Calculated properties

compound, case, functional, remark, result
gas-phase abstraction Ru(C6H6)(chd) + O → Ru(cyclo[CH2CHCHCHCHCH])(C6H6) + OH, "chd: 1,3-cyclohexadiene", r²SCAN-D4//ωB97X-D3(BJ), the same calculation in ωB97M-V missed its lab check on transition metals' reaction enthalpies, Δ_rH(298 K) -90.9 kJ/mol
gas-phase formation of PH₂SiCl₃ and H₂ from SiHCl₃ and PH₃ by protonolysis, -, r²SCAN-D4//ωB97X-D3(BJ), -, Δ_rH(298 K) -16.8 kJ/mol
gas-phase abstraction Cu(hfac)(cod) + H → Cu(cyclo[CH2CH2CHCHCH2CHCHCH])(hfac) + H2, "cod: 1,5-cyclooctadiene, hfac: hexafluoroacetylacetonate", PBE0-D3(BJ)//ωB97X-D3(BJ), the same calculation in ωB97M-V missed its lab check on transition metals' reaction enthalpies, Δ_rH(298 K) -70.8 kJ/mol
RhCl₃ + BBr₃ → RhBrCl₂ + BBr₂Cl (gas-phase ligand exchange), -, r²SCAN-D4//ωB97X-D3(BJ), not checked against measurements; a ground state's spin is unsure, Δ_rH(298 K) -35.0 kJ/mol
the gas-phase protolysis Ru(CH2CHCH2)2(cod) + N2H4 → Ru(CH2CHCH2)(NH2NH)(cod) + CH3CHCH2, "cod: 1,5-cyclooctadiene", PBE0-D3(BJ)//ωB97X-D3(BJ), the same calculation in ωB97M-V missed its lab check on transition metals' reaction enthalpies, Δ_rH(298 K) 14.0 kJ/mol
gas-phase reaction of (η5-C5H5)Rh(CO)2 with HBr to form RhBr(CO)₂ and C5H6, -, ωB97M-V//ωB97X-D3(BJ), this method missed its lab check on transition metals' reaction enthalpies, Δ_rH(298 K) 80.3 kJ/mol; reaction free energy ΔG at 100 °C and 1 bar 67.8 kJ/mol; reaction free energy ΔG at 200 °C and 1 bar 64.5 kJ/mol; reaction free energy ΔG at 300 °C and 1 bar 61.4 kJ/mol; reaction free energy ΔG at 400 °C and 1 bar 58.5 kJ/mol
gas-phase formation of W(CH₃O)₂Cl₃ and HCl from W(CH₃O)Cl₄ and CH₃OH by protonolysis, -, r²SCAN-D4//ωB97X-D3(BJ), the same calculation in ωB97M-V missed its lab check on transition metals' reaction enthalpies; strong spin-orbit coupling is left out, Δ_rH(298 K) -27.3 kJ/mol
gas-phase reaction MoO2Br2 + Si(NH2)3 → MoOBr2 + Si(O)(NH2)3, "second reactant: a molecular model of a K centre, which is a threefold Si with an unpaired electron; surface modeled: silicon nitride", CCSD(T)//ωB97X-D3(BJ), "not checked against measurements; the pair has a much lower bound form, so the molecule may stay on the site instead", Δ_rH(298 K) 91.5 kJ/mol
gas-phase reaction RuCl3 + NH3 → RuCl2(NH2) + HCl, -, CCSD(T)//PBE0-D3(BJ), not checked against measurements; a ground state's spin is unsure; the program warned about an electronic state, ΔH_rxn at 298 K 28.0 kJ/mol
gas-phase formation of Si(CH₃)₃(OCH₂CH₃) and H₂ from SiH(CH₃)₃ and CH₃CH₂OH by protonolysis, -, PBE0-D3(BJ)//ωB97X-D3(BJ), -, Δ_rH(298 K) -90.4 kJ/mol
gas-phase ligand exchange MoCp2Cl2 + AlH3 → MoHCpCl2 + AlH2Cp, -, PW6B95-D3(BJ)//ωB97X-D3(BJ), not checked against measurements, Δ_rH(298 K) 43.9 kJ/mol
gas-phase reaction CH2CCHCHCHCCH → CHCCHCCHCCH + H2, -, optB88-vdW//PBE0-D3(BJ), not checked against measurements, Δ_rH(298 K) 198.9 kJ/mol